| formula | symmetry | method | formation energy [eV per atom] |
|---|---|---|---|
| AgCoAl | R3m | SevenNet-l3i5 (machine-learned potential) | 0.06 |
| KCoV2O7 | P2/c | PBE+U | -2.12 |
| CdSnSe2 | P4/nmm | rev-vdW-DF2 | -0.24 |
| HgMnTe2 | P-3m1 | PBEsol | -0.10 |